DFT results

Compound  Space group  Theory  Remark  Crystal density [g/cm^3]  experimental value
Sr2FeMoO6  #14  r2SCAN+U  -  5.69  Sr2FeMoO6 (double perovskite, P4/mmm): density = 5714 kg/m³
YbPd2Si  Pnma  DFT-r2SCAN  -  9.90  -
Gd$_3$VO$_7$  C222$_1$  DFT-r2SCAN  -  7.27  -
CeFe4Sb12 skutterudite  -  DFT-r2SCAN  -  7.95  -
Fe$_2$Ge$_3$  R$\bar{3}$c  DFT-r2SCAN  -  7.04  -
As$_3$Se$_4$  R$\bar{3}$m  r2SCAN+rVV10  -  5.65  -
MnSn2SbSe5  Cmc21  r2SCAN+rVV10  -  5.83  -
magnesium cobalt pyrophosphate (MgCoP$_2$O$_7$)  C2  r2SCAN+U  -  3.61  -
SrPt$_2$SnGe  P4/nmm  DFT-r2SCAN  -  10.5  -
La$_2$Ni$_4$PtAs$_3$  P$\bar{4}$m2  DFT-r2SCAN  -  9.06  -
Ba2US6  P42/nmc, #137  r2SCAN+rVV10  elastically unstable  5.02  -
C$_6$H$_8$CaO$_7$  C2/m  r2SCAN+rVV10  elastically unstable  1.85  -
AuGe$_2$Se$_2$  C2/m  r2SCAN+rVV10  elastically unstable  7.28  -
lithium vanadium disulfide (LiVS$_2$)  P$\bar{3}$m1  DFT-r2SCAN  -  3.21  -
Ca$_2$NiZn$_4$Ga$_3$  P$\bar{4}$m2  DFT-r2SCAN  -  5.58  -
La$_2$Pt$_3$ZnP$_4$  P$\bar{4}$m2  DFT-r2SCAN  -  9.65  -
NiV$_2$S$_5$  Cmcm  r2SCAN+rVV10  -  3.80  -
Sr2RhIr3Sb4  P-4m2  DFT-r2SCAN  -  10.1  -
Ag$_2$Ga$_7$  P$\bar{3}$1m  DFT-r2SCAN  -  7.45  -
Zn$_2$Ga$_7$Al$_2$  C2/m  DFT-r2SCAN  -  5.71  -
Sc$_2$MgIn$_9$  P4/mmm  DFT-r2SCAN  elastically unstable  6.87  -
Co5RhPt2  I4mm  DFT-r2SCAN  -  12.9  -
Rb$_3$Er(PO$_4$)$_2$  P$\bar{3}$m1  DFT-r2SCAN  -  4.54  -
PdSi2  Cmce  DFT-r2SCAN  -  5.83  -